First-principles data

At the TASK level, an interface-adjacent H interstitial at the coherent In0.5Ga0.5As/InP(001) heterointerface (in InP, 3.4 Å from interface 1, +1 charge state attached to 1 P, -1 charge state attached to 1 In) (remark: one site in one model; shallow levels aren't counted; its depth differs with its charge) shows a stable charge with the Fermi level at the VBM of In0.5Ga0.5As of 1 e and a stable charge with the Fermi level at the CBM of In0.5Ga0.5As of -1 e.